Computed values

Within PET-OMat-S (machine-learned potential), Rb2MnF4 in I4/mmm (+1.5% biaxial strain in the (001) plane) is found to have a strain energy per atom of 1.834 meV/atom and a mean in-plane stress σ∥ (positive = tensile) of 1.021 GPa.
Within DFT (PBE), orthorhombic CsFeS2 in Immm (+3% biaxial strain in the (001) plane, other dimensions held) is found to have a magnetic moment per atom of 0.00 μB per atom.
monoclinic GaAlSb2 in Cm (+0.8% uniaxial strain along [001]) was studied in DFT-LDA, where its volume equals 28.4 A^3/atom.
ScGaP2O8 in P-4 (-2% biaxial strain in the (001) plane) was studied in DFT (PBEsol), where its electron band mass equals 0.70 m_0.